Computed values

We ran r2SCAN meta-GGA on ordered W$_{0.5}$Mo$_{0.5}$ (space group P2$_{1}$/m, no. 11) and found that its cell volume per atom is 15.8 Å3/atom.
We ran r2SCAN meta-GGA on LaAg2Ga2 (space group I4/mmm) and found that its cell volume per atom is 21.1 Å3/atom.